Simulation summary

| formula | space group | case | theory | remark | ionisation energy [eV] |
|---|---|---|---|---|---|
| orthorhombic ZnInF3(021) slab | Cmcm | outermost layer F, subsurface Zn, from the bulk band edges | r2SCAN+rVV10 | - | 5.62 |
| NASICON-type BaZr4(PO4)6(01-12) slab | - | outermost layer P, subsurface O, from the bulk band edges | r²SCAN | - | 7.34 |
| Ba2Nb6O15(TeO3)2 | C2/m | (20-1) surface, ending in half a plane of O over O, from the bulk band edges | r²SCAN | - | 7.72 |
| skutterudite Co2Ge3S3 | R-3 | (10-11) surface, ending in Ge2S2 over GeS2, from the bulk band edges | r²SCAN | - | 4.96 |
| monoclinic AgInGa4Te8(100) slab | C2 | outermost layer Te (out of GaTe2), subsurface GaTe (out of GaTe2) and Te, from the bulk band edges | HSE06 | - | 5.53 |
| orthorhombic Rb2Pt3US6(011) slab | Fmmm | outermost layer 2 S, subsurface RbS, from the bulk band edges | HSE06 | - | 5.78 |
| monoclinic Ca2ScTaO6(010) slab | P2_1/m | outermost layer 2 O, subsurface ScTa, from the bulk band edges | r²SCAN | - | 6.35 |
| triclinic Sm(IO3)3·2H2O(010) slab | P-1 | outermost layer a half-occupied layer of O, subsurface a half-occupied layer of H, O, 2 H, a half-occupied layer of O and IO, from the bulk band edges | HSE06 | 4f levels left out | 8.73 |
| monoclinic BiSb3Te6(100) slab | Cm | outermost layer 2 Te, subsurface Sb, from the bulk band edges | r2SCAN+rVV10 | - | 4.79 |
| trigonal BiTiTaO6(10-10) slab | P-31c | outermost layer Ti (out of TiTa), subsurface a half-occupied layer of O, a half-occupied layer of O, Ta (out of TiTa) and Bi2O4, from the bulk band edges | HSE06 | - | 5.94 |
| full-Heusler Fe2NbAl | Fm-3m | (100) surface, ending in half a plane of Fe over NbAl, from the bulk band edges | HSE06 | - | 4.22 |
| α-MnMoO4(001) slab | - | outermost layer 2 O, subsurface Mn, from the bulk band edges | r2SCAN+U | - | 6.42 |
| inverse spinel MgFe2O4(110) slab | Imma | outermost layer a half-occupied layer of Fe, subsurface MgFeO4, from the bulk band edges | r2SCAN+U | - | 5.60 |
| orthorhombic CuRhSnS4(011) slab | Imma | outermost layer Sn, subsurface Cu, from the bulk band edges | HSE06 | - | 4.90 |
| orthorhombic Ca2HfS4(201) slab | Cmmm | outermost layer S, subsurface Ca2HfS2, from the bulk band edges | HSE06 | - | 5.82 |
| hexagonal BaFe4O7(10-10) slab | P6_3/m | outermost layer BaFe2O4, subsurface Fe4O6, from the bulk band edges | r2SCAN+U | - | 5.51 |
| orthorhombic Sr3Fe2O5(101) slab | Immm | outermost layer a half-occupied layer of Sr, subsurface Sr and O, from the bulk band edges | r2SCAN+U | - | 1.87 |
| hexagonal InGaO3(10-10) slab | P6_3/mmc | outermost layer GaO2, subsurface In2O2, from the bulk band edges | r²SCAN | - | 6.58 |
| orthorhombic BaSi6N8(110) slab | Imm2 | outermost layer a half-occupied layer of Ba, subsurface N, from the bulk band edges | r²SCAN | - | 4.26 |
| 2H-YCuO2(21-30) slab | - | outermost layer CuO2, subsurface 2 Y, from the bulk band edges | r²SCAN | - | 4.45 |
| tetragonal Cu2ScO4(101) slab | I4_1/a | outermost layer O, subsurface O and 3 Cu, from the bulk band edges | HSE06 | - | 8.24 |
| orthorhombic Sr2Fe3O3Se2(010) slab | Pbam | outermost layer Se, subsurface Sr, from the bulk band edges | HSE06 | - | 4.41 |
| Cu2Fe2Ge4O13 | P21/m | (100) surface, ending in O over half a plane of Ge, 2 O, half a plane of Ge, half a plane of Ge and Ge, from the bulk band edges | HSE06 | - | 8.55 |
| CrO(SeO4) | P-1 | (100) surface, ending in half a plane of O over Se, O, half a plane of O and O, from the bulk band edges | HSE06 | - | 9.57 |
| monoclinic La11Y5O24(110) slab | C2 | outermost layer LaO2, subsurface La3O4, from the bulk band edges | r²SCAN | - | 4.15 |
| TiS2 | R-3m | (0001) surface, ending in S over Ti, from the bulk band edges | HSE06 | - | 6.29 |
| triclinic BaCoP2O7(010) slab | P-1 | outermost layer O, subsurface O and O, from the bulk band edges | r2SCAN+U | - | 6.95 |
| rhombohedral GaRuF6(01-12) slab | R-3 | outermost layer F, subsurface 2 F, from the bulk band edges | HSE06 | - | 9.31 |
| A-site-ordered perovskite YCu3Fe4O12(211) slab | - | outermost layer YFeO2 (out of YCuFe2O2), subsurface O and O, from the bulk band edges | r2SCAN+U | - | 6.00 |
| monoclinic Ag2Ga2Te3Se(11-1) slab | C2 | outermost layer AgTe, subsurface GaTe, from the bulk band edges | HSE06 | - | 5.47 |
| In7GeIrO8 | F-43m | (110) surface, ending in half a plane of In4O2 over O, from the bulk band edges | HSE06 | - | 5.07 |
| orthorhombic CaCTeO5(010) slab | Pbca | outermost layer O, subsurface Ca, from the bulk band edges | HSE06 | - | 7.53 |